Computed values

| compound | symmetry | system | functional | electron affinity [eV] |
|---|---|---|---|---|
| La2ZnVO6 | R-3 | (11-20) facet, 5.6 Å film | hybrid DFT (HSE06) | 2.08 |